Simulation summary

hexagonal Ru7Rh in P-6m2, #187
functional: r²SCAN+SOC
atomic volume: 13.5 Å³/atom